Task: estimate the binary-encounter-Bethe (BEB) theory on Hartree-Fock orbitals with an ωB97M-V threshold result for gaseous TMCTS (name: 2,4,6,8-tetramethylcyclotetrasiloxane) (remark: not checked against measurements).
Answer: electron-impact ionization rate constant (Maxwellian EEDF, Te = 2 eV) 2.9e-16 m³/s, electron-impact ionization rate constant (Maxwellian EEDF, Te = 3 eV) 3.1e-15 m³/s, electron-impact ionization rate constant (Maxwellian EEDF, Te = 5 eV) 2.6e-14 m³/s and electron-impact ionization rate constant (Maxwellian EEDF, Te = 10 eV) 1.6e-13 m³/s

Q: What does binary-encounter-Bethe (BEB) theory on Hartree-Fock orbitals with an ωB97M-V threshold give for gaseous SiCl3(NCO) (name: trichloro(isocyanato)silane) (remark: not checked against measurements)?
A: The electron-impact ionization rate constant (Maxwellian EEDF, Te = 2 eV) is 1.3e-16 m³/s, the electron-impact ionization rate constant (Maxwellian EEDF, Te = 3 eV) is 1.6e-15 m³/s, the electron-impact ionization rate constant (Maxwellian EEDF, Te = 5 eV) is 1.4e-14 m³/s and the electron-impact ionization rate constant (Maxwellian EEDF, Te = 10 eV) is 8.5e-14 m³/s.

Task: estimate the binary-encounter-Bethe (BEB) theory on Hartree-Fock orbitals with an ωB97M-V threshold result for gaseous Ir(CO)2(NO) (name: dicarbonyl(nitrosyl)iridium) (remark: not checked against measurements; Hartree-Fock's electronic state may differ from DFT's).
Answer: electron-impact ionization rate constant (Maxwellian EEDF, Te = 2 eV) 3.8e-16 m³/s, electron-impact ionization rate constant (Maxwellian EEDF, Te = 3 eV) 2.7e-15 m³/s, electron-impact ionization rate constant (Maxwellian EEDF, Te = 5 eV) 1.6e-14 m³/s and electron-impact ionization rate constant (Maxwellian EEDF, Te = 10 eV) 8.3e-14 m³/s

Q: What does binary-encounter-Bethe (BEB) theory on Hartree-Fock orbitals with an ωB97M-V threshold give for gaseous [NbF5]2 (name: niobium pentafluoride dimer) (remark: not checked against measurements; its ionization threshold is unsure; Hartree-Fock's electronic state may differ from DFT's)?
A: The electron-impact ionization rate constant (Maxwellian EEDF, Te = 2 eV) is 1.5e-17 m³/s, the electron-impact ionization rate constant (Maxwellian EEDF, Te = 3 eV) is 3.3e-16 m³/s, the electron-impact ionization rate constant (Maxwellian EEDF, Te = 5 eV) is 4.9e-15 m³/s and the electron-impact ionization rate constant (Maxwellian EEDF, Te = 10 eV) is 4.9e-14 m³/s.

Task: estimate the binary-encounter-Bethe (BEB) theory on Hartree-Fock orbitals with an ωB97M-V threshold result for gaseous Rh(O2CH) (name: (formato)rhodium) (remark: not checked against measurements; Hartree-Fock's electronic state may differ from DFT's).
Answer: electron-impact ionization rate constant (Maxwellian EEDF, Te = 2 eV) 2.7e-16 m³/s, electron-impact ionization rate constant (Maxwellian EEDF, Te = 3 eV) 2.1e-15 m³/s, electron-impact ionization rate constant (Maxwellian EEDF, Te = 5 eV) 1.3e-14 m³/s and electron-impact ionization rate constant (Maxwellian EEDF, Te = 10 eV) 6.9e-14 m³/s

Task: estimate the binary-encounter-Bethe (BEB) theory on Hartree-Fock orbitals with an ωB97M-V threshold result for gaseous CH3I (name: iodomethane) (remark: not checked against measurements).
Answer: electron-impact ionization rate constant (Maxwellian EEDF, Te = 2 eV) 5.4e-16 m³/s, electron-impact ionization rate constant (Maxwellian EEDF, Te = 3 eV) 3.5e-15 m³/s, electron-impact ionization rate constant (Maxwellian EEDF, Te = 5 eV) 1.8e-14 m³/s and electron-impact ionization rate constant (Maxwellian EEDF, Te = 10 eV) 7.7e-14 m³/s

Task: estimate the binary-encounter-Bethe (BEB) theory on Hartree-Fock orbitals with an ωB97M-V threshold result for gaseous MgCp(SMe) (name: (cyclopentadienyl)(methanethiolato)magnesium) (remark: not checked against measurements).
Answer: electron-impact ionization rate constant (Maxwellian EEDF, Te = 2 eV) 1.1e-15 m³/s, electron-impact ionization rate constant (Maxwellian EEDF, Te = 3 eV) 7.1e-15 m³/s, electron-impact ionization rate constant (Maxwellian EEDF, Te = 5 eV) 3.7e-14 m³/s and electron-impact ionization rate constant (Maxwellian EEDF, Te = 10 eV) 1.6e-13 m³/s

Task: estimate the binary-encounter-Bethe (BEB) theory on Hartree-Fock orbitals with an ωB97M-V threshold result for gaseous NbF2Cl3 (name: trichlorodifluoroniobium) (remark: not checked against measurements; Hartree-Fock's electronic state may differ from DFT's).
Answer: electron-impact ionization rate constant (Maxwellian EEDF, Te = 2 eV) 9.2e-17 m³/s, electron-impact ionization rate constant (Maxwellian EEDF, Te = 3 eV) 1.2e-15 m³/s, electron-impact ionization rate constant (Maxwellian EEDF, Te = 5 eV) 1.1e-14 m³/s and electron-impact ionization rate constant (Maxwellian EEDF, Te = 10 eV) 7.4e-14 m³/s

Q: What does binary-encounter-Bethe (BEB) theory on Hartree-Fock orbitals with an ωB97M-V threshold give for gaseous RuF(CO) (name: carbonylfluororuthenium) (remark: not checked against measurements; its ionization threshold is unsure; Hartree-Fock's electronic state may differ from DFT's)?
A: The electron-impact ionization rate constant (Maxwellian EEDF, Te = 2 eV) is 1.9e-16 m³/s, the electron-impact ionization rate constant (Maxwellian EEDF, Te = 3 eV) is 1.5e-15 m³/s, the electron-impact ionization rate constant (Maxwellian EEDF, Te = 5 eV) is 9.4e-15 m³/s and the electron-impact ionization rate constant (Maxwellian EEDF, Te = 10 eV) is 5.1e-14 m³/s.

Task: estimate the binary-encounter-Bethe (BEB) theory on Hartree-Fock orbitals with an ωB97M-V threshold result for gaseous SiHMe2Cl (name: chlorodimethylsilane) (remark: not checked against measurements).
Answer: electron-impact ionization rate constant (Maxwellian EEDF, Te = 2 eV) 2.1e-16 m³/s, electron-impact ionization rate constant (Maxwellian EEDF, Te = 3 eV) 2.1e-15 m³/s, electron-impact ionization rate constant (Maxwellian EEDF, Te = 5 eV) 1.5e-14 m³/s and electron-impact ionization rate constant (Maxwellian EEDF, Te = 10 eV) 8.4e-14 m³/s

Task: estimate the binary-encounter-Bethe (BEB) theory on Hartree-Fock orbitals with an ωB97M-V threshold result for gaseous [InF3]2 (name: indium trifluoride dimer) (remark: not checked against measurements; its ionization threshold is unsure).
Answer: electron-impact ionization rate constant (Maxwellian EEDF, Te = 2 eV) 2.1e-17 m³/s, electron-impact ionization rate constant (Maxwellian EEDF, Te = 3 eV) 3.9e-16 m³/s, electron-impact ionization rate constant (Maxwellian EEDF, Te = 5 eV) 4.9e-15 m³/s and electron-impact ionization rate constant (Maxwellian EEDF, Te = 10 eV) 4.3e-14 m³/s

Q: What does binary-encounter-Bethe (BEB) theory on Hartree-Fock orbitals with an ωB97M-V threshold give for gaseous GaMe2(O2CH) (name: (formato)dimethylgallium) (remark: not checked against measurements)?
A: The electron-impact ionization rate constant (Maxwellian EEDF, Te = 2 eV) is 1.7e-16 m³/s, the electron-impact ionization rate constant (Maxwellian EEDF, Te = 3 eV) is 1.6e-15 m³/s, the electron-impact ionization rate constant (Maxwellian EEDF, Te = 5 eV) is 1.3e-14 m³/s and the electron-impact ionization rate constant (Maxwellian EEDF, Te = 10 eV) is 7.5e-14 m³/s.

Task: estimate the binary-encounter-Bethe (BEB) theory on Hartree-Fock orbitals with an ωB97M-V threshold result for gaseous C4F10 (name: decafluorobutane) (remark: not checked against measurements; its ionization threshold is unsure).
Answer: electron-impact ionization rate constant (Maxwellian EEDF, Te = 2 eV) 1.5e-17 m³/s, electron-impact ionization rate constant (Maxwellian EEDF, Te = 3 eV) 2.7e-16 m³/s, electron-impact ionization rate constant (Maxwellian EEDF, Te = 5 eV) 3.9e-15 m³/s and electron-impact ionization rate constant (Maxwellian EEDF, Te = 10 eV) 4.1e-14 m³/s

Task: estimate the binary-encounter-Bethe (BEB) theory on Hartree-Fock orbitals with an ωB97M-V threshold result for gaseous SiHI (name: iodosilylene) (remark: not checked against measurements).
Answer: electron-impact ionization rate constant (Maxwellian EEDF, Te = 2 eV) 6e-16 m³/s, electron-impact ionization rate constant (Maxwellian EEDF, Te = 3 eV) 4.1e-15 m³/s, electron-impact ionization rate constant (Maxwellian EEDF, Te = 5 eV) 2.2e-14 m³/s and electron-impact ionization rate constant (Maxwellian EEDF, Te = 10 eV) 9e-14 m³/s

Task: estimate the binary-encounter-Bethe (BEB) theory on Hartree-Fock orbitals with an ωB97M-V threshold result for gaseous Co(CO)(NO)(SMe2) (name: carbonyl(dimethyl sulfide)(nitrosyl)cobalt) (remark: not checked against measurements; its ionization threshold is unsure; Hartree-Fock's electronic state may differ from DFT's; spin-contaminated).
Answer: electron-impact ionization rate constant (Maxwellian EEDF, Te = 2 eV) 5.4e-16 m³/s, electron-impact ionization rate constant (Maxwellian EEDF, Te = 3 eV) 3.1e-15 m³/s, electron-impact ionization rate constant (Maxwellian EEDF, Te = 5 eV) 1.8e-14 m³/s and electron-impact ionization rate constant (Maxwellian EEDF, Te = 10 eV) 9.5e-14 m³/s

Task: estimate the binary-encounter-Bethe (BEB) theory on Hartree-Fock orbitals with an ωB97M-V threshold result for gaseous BCl2Br (name: bromodichloroborane) (remark: not checked against measurements).
Answer: electron-impact ionization rate constant (Maxwellian EEDF, Te = 2 eV) 1.8e-16 m³/s, electron-impact ionization rate constant (Maxwellian EEDF, Te = 3 eV) 1.8e-15 m³/s, electron-impact ionization rate constant (Maxwellian EEDF, Te = 5 eV) 1.4e-14 m³/s and electron-impact ionization rate constant (Maxwellian EEDF, Te = 10 eV) 7.7e-14 m³/s